Calculated properties

- clean Al(111), N atom (bonded to 2 H and N) of intact adsorbed N2H4, adsorption density 0.91 nm⁻²: PBEsol ΔSCF on r²SCAN+rVV10 geometries (remark: not checked against measurements) core-level N 1s binding-energy shift (relative to N bonded to 2 H and N in gaseous N2H4, after adding the adsorbate-free surface's work function) -1.71 eV
- Si3N4/GaN (polar faces), N atom (bonded to 4 Ga at 1.93 to 1.98 Å; 3.1 Å from the defect's centre; 6.0 Å into the GaN from the interface at the N face (000-1) of GaN) at an N vacancy (charge +1; 6.0 Å into the GaN from the interface at the N face (000-1) of GaN) in a stack: HSE06 ΔSCF (remark: atoms' shifts narrowly missed their lab check; one small model of the interface) core-level N 1s binding-energy shift (relative to the mean line inside the GaN without the defect) 0.51 eV
- hydroxylated hexagonal La2O3(0001), with 10.0 OH per nm², N atom (in C7H11NZr; bonded to 2 C and Zr; accepting an H bond from O) of the adsorbed product of the step O-H* + O-Zr(C5H5)(NMe2)2* → (O)2Zr(C5H5)(NMe2)* + HNMe2 (earlier: ZrCp(NMe2)3 binds at O-H and loses NMe2 as HNMe2), coverage 0.83 per nm²: r²SCAN ΔSCF on r²SCAN+rVV10 geometries (remark: not checked against measurements; one of several forms of this termination; the surface is metastable, as it has a lower form; the product may have lower forms; a little less sure, as it converged slowly) core-level N 1s binding-energy shift (relative to N bonded to 2 C and Zr in gaseous ZrCp(NMe2)3, a mean over 3 such atoms) -1.83 eV, final-state (screening) part of the N 1s shift (relative to N bonded to 2 C and Zr in gaseous ZrCp(NMe2)3, a mean over 3 such atoms) -0.78 eV
- pristine C54 TiSi2(001), N atom (in C6H18N3Ti; bonded to 2 C and Ti) of reacted TiCp(NMe2)3 (split into C6H18N3Ti (on Si and Ti) and C5H5 (on Ti)), adsorption density 0.64 nm⁻²: RPBE ΔSCF on r²SCAN+rVV10 geometries (remark: not checked against measurements; the thin slab distorts; the surface is metastable, as it has a lower form; other products may be lower; a charge-transfer final state, so the main line may lie higher) core-level N 1s binding-energy shift (relative to N bonded to 2 C and Ti in gaseous TiCp(NMe2)3, after adding the adsorbate-free surface's work function) -1.21 eV
- bare TiN(100), N atom (in C12H29N3Ta; bonded to 2 C and Ta) of the adsorbed product of the step Ta(NtBu)(NEt2)3 → Ta(NtBu)(NEt2)2* + NEt2*, coverage 0.86 per nm²: r²SCAN ΔSCF on r²SCAN+rVV10 geometries (remark: not checked against measurements; the product may have lower forms; the hole is probably overscreened in this small cell) core-level N 1s binding-energy shift (relative to N bonded to 2 C and Ta in gaseous Ta(NtBu)(NEt2)3, after adding the adsorbate-free surface's work function) -0.93 eV, final-state (screening) part of the N 1s shift (relative to N bonded to 2 C and Ta in gaseous Ta(NtBu)(NEt2)3, after adding the adsorbate-free surface's work function) -1.73 eV
- hydroxylated wurtzite ZnO(0001) with a bridging OH density of 5.6 × 10¹⁴ cm⁻², N atom (bonded to 2 C, and to Zn of the surface) of intact adsorbed pyridine, adsorption density 0.92 nm⁻²: r²SCAN ΔSCF on r²SCAN+rVV10 geometries (remark: not checked against measurements; the slab has an unscreened polarization field; a bond of the surface opens; less sure, as electrons probably drifted into a level that the hole pulls down) core-level N 1s binding-energy shift (relative to N bonded to 2 C in gaseous pyridine) -1.03 eV, final-state (screening) part of the N 1s shift (relative to N bonded to 2 C in gaseous pyridine) -1.94 eV
- bare Cu(111), N atom (bonded to 2 C and Si, and to Cu of the surface) of intact adsorbed trimethyl(pyrrolidino)silane, coverage 0.67 per nm²: PBEsol ΔSCF on r²SCAN+rVV10 geometries (remark: not checked against measurements) core-level N 1s binding-energy shift (relative to N bonded to 2 C and Si in gaseous SiMe3(NC4H8), after adding the adsorbate-free surface's work function) 0.07 eV
- hydroxylated m-HfO2(001) slab with 7.6 bridge-bonded OH per nm² of surface, N atom (in C8H24N4Ta; bonded to 2 C and Ta; one of 2 alike) of the adsorbed product of the step O-H* + Ta(NMe2)5 → O-Ta(NMe2)4* + HNMe2, adsorption density 0.95 nm⁻²: HSE06 ΔSCF on r²SCAN+rVV10 geometries (remark: not checked against measurements; the product may have lower forms) core-level N 1s binding-energy shift (relative to N bonded to 2 C and Ta in gaseous Ta(NMe2)5, a mean over 5 such atoms) -0.08 eV
- non-crystalline InGaZnO4 carrying 6.9 OH per nm² of surface, N atom (in C12H33HfN4; bonded to 2 C and Hf; one of 2 alike) of reacted Hf(NEtMe)4 (turned into C12H33HfN4 (with H from the slab, on Ga and O)), adsorption density 0.43 nm⁻²: PBEsol ΔSCF on r²SCAN+rVV10 geometries (remark: not checked against measurements; one small patch, and a learned potential made the glass; the surface is metastable, as it has a lower form; other products may be lower) core-level N 1s binding-energy shift (relative to N bonded to 2 C and Hf in gaseous Hf(NEtMe)4) -0.72 eV
- bare AlN(10-10) surface, N atom (in H3N2; bonded to H and N, and to Al of the surface) of the adsorbed product of the step N2H4 → NHNH2* + H* (N2H4 dissociates at a bond to H), adsorption density 1.08 nm⁻²: r²SCAN ΔSCF on r²SCAN+rVV10 geometries (remark: not checked against measurements; the product may have lower forms) core-level N 1s binding-energy shift (relative to N bonded to 2 H and N in gaseous N2H4) -2.39 eV, initial-state part of the N 1s shift (relative to N bonded to 2 H and N in gaseous N2H4) -0.24 eV, final-state (screening) part of the N 1s shift (relative to N bonded to 2 H and N in gaseous N2H4) -2.15 eV
- wurtzite GaN (space group P63mc), B on Ga's site next to interstitial Li, charge +1, atom: N with 1 B at 1.68 Å, 3 Ga at 2.01 to 2.05 Å and 1 Li at 2.29 Å, 1.7 Å from the defect: r²SCAN ΔSCF (remark: such values missed their lab check) core-level N 1s binding-energy shift (relative to the perfect crystal) 0.69 eV, initial-state part of the N 1s shift (relative to the perfect crystal) 0.76 eV, final-state (screening) part of the N 1s shift (relative to the perfect crystal) -0.07 eV
- Al2O3 layer on the (0001) surface of GaN, N atom (bonded to 4 Ga at 1.94 to 2.06 Å; 2.3 Å from the defect's centre; 1.4 Å into the GaN from the interface at the Ga face (0001) of GaN) at interstitial H (charge -1; 2.7 Å into the GaN from the interface at the Ga face (0001) of GaN) in a stack: r²SCAN ΔSCF on HSE06 geometries (remark: atoms' shifts narrowly missed their lab check; one small model of the interface; the glass has partly ordered) core-level N 1s binding-energy shift (relative to the same atom without the defect) -0.67 eV
- clean Mo(110), N atom (bonded to 2 C and Zr) of intact adsorbed Zr(NEtMe)4, adsorption density 0.65 nm⁻²: PBEsol ΔSCF on r²SCAN+rVV10 geometries (remark: not checked against measurements; the hole is probably overscreened in this small cell; a charge-transfer final state, so the main line may lie higher) core-level N 1s binding-energy shift (relative to N bonded to 2 C and Zr in gaseous Zr(NEtMe)4, after adding the adsorbate-free surface's work function) 0.09 eV
- clean monoclinic ZrO2(-111) surface, N atom (bonded to 2 C and Ta; one of 3 alike) of intact adsorbed Ta(NMe2)5, adsorption density 0.75 nm⁻²: HSE06 ΔSCF on r²SCAN+rVV10 geometries (remark: not checked against measurements; partly dissociated, with a bond stretched by over 18%) core-level N 1s binding-energy shift (relative to N bonded to 2 C and Ta in gaseous Ta(NMe2)5, a mean over 5 such atoms) 0.21 eV
- pseudomorphic Al0.25Ga0.75N/GaN(0001), N atom (bonded to 4 Ga at 1.93 to 1.97 Å; 4.2 Å from the defect's centre; 1.6 Å into the GaN from the interface at the Ga face (0001) of GaN) at an N vacancy with added H (charge 0; 0.9 Å into the GaN from the interface at the Ga face (0001) of GaN) in a stack: PBEsol ΔSCF on HSE06 geometries (remark: atoms' shifts narrowly missed their lab check; one small model of the interface; the alloy is an ordered stand-in) core-level N 1s binding-energy shift (relative to the same atom without the defect) -0.23 eV, initial-state part of the N 1s shift (relative to the same atom without the defect) -0.14 eV, final-state (screening) part of the N 1s shift (relative to the same atom without the defect) -0.09 eV
- Si(100)-(2×1) with two F atoms per dimer, one at each end, N atom (in C8H24N4Ta; bonded to 2 C and Ta; N-C 1.44 to 1.45 Å, N-Ta 2.04 Å; one of 2 alike) of reacted Ta(NMe2)5 (split into C8H24FN4Ta (with F from the slab, with no bond to the surface) and C2H6N (on Si)), adsorption density 0.85 nm⁻²: r²SCAN ΔSCF on r²SCAN+rVV10 geometries (remark: not checked against measurements; other products may be lower) core-level N 1s binding-energy shift (relative to N bonded to 2 C and Ta in gaseous Ta(NMe2)5, a mean over 5 such atoms) 0.24 eV, initial-state part of the N 1s shift (relative to N bonded to 2 C and Ta in gaseous Ta(NMe2)5, a mean over 5 such atoms) 1.22 eV, final-state (screening) part of the N 1s shift (relative to N bonded to 2 C and Ta in gaseous Ta(NMe2)5, a mean over 5 such atoms) -0.98 eV
- clean Pt(111), N atom (in C2H6N; bonded to 2 C, and to 2 Pt of the surface) of the adsorbed product of the step SiMe3* → SiMe2* + Me* (earlier: SiMe3(NMe2) dissociates at its bond to NMe2), adsorption density 0.94 nm⁻²: r²SCAN ΔSCF on r²SCAN+rVV10 geometries (remark: not checked against measurements; the program warned about the relaxation's electronic state; the product may have lower forms) core-level N 1s binding-energy shift (relative to N bonded to 2 C and Si in gaseous SiMe3(NMe2), after adding the adsorbate-free surface's work function) 0.55 eV, initial-state part of the N 1s shift (relative to N bonded to 2 C and Si in gaseous SiMe3(NMe2), after adding the adsorbate-free surface's work function) 4.30 eV, final-state (screening) part of the N 1s shift (relative to N bonded to 2 C and Si in gaseous SiMe3(NMe2), after adding the adsorbate-free surface's work function) -3.75 eV